Computed values

## ordered W0.5Mo0.5N2 (space group P-6m2)
r2SCAN meta-GGA results
density: 9.81 g/cm³
cohesive energy: 5.84 eV/atom